rutile-type TiO$_{2}$ with 1 Ba and 2 Ta substituted on the Ti sublattice per 8-formula-unit cell, minimum-energy configuration among those examined, no residual stress, sp. gr. Cm, rutile parent-cell axes (a ≤ b) | r2SCAN+rVV10 (remark: this method missed its lab check; the rutile cell is probably only metastable; the rutile cell is partly reconstructed; undoped rutile TiO2 comes out much too soft) | soft-mode frequency along a: 264 cm-1 | soft-mode frequency along b: 264 cm-1 | soft-mode frequency along c: 91 cm-1 | soft-mode share of the ionic permittivity along a: 0.14 | soft-mode share of the ionic permittivity along b: 0.14 | soft-mode share of the ionic permittivity along c: 0.15
a-HfO$_{2}$ (6.7 OH/nm²), reaction Hf(NMe2)4 → HfC8H24N4(H)* (in which the surface's O-H bond parts, with what it took from the surface in brackets; Hf(NMe2)4 = tetrakis(dimethylamido)hafnium) at a full inhibitor layer of pivalic acid (bound by tBuCOOH + OH* → C5H9O2* + H2O; 3.3 per nm²), less one molecule per cell,, cell footprint 1.19 nm² | optB88-vdW//r2SCAN+rVV10 (remark: not checked against measurements; a product has no bond to the surface, and might desorb; one patch of a glass that a learned potential made) | reaction energy (from the separated reactants to the adsorbed products): -1.06 eV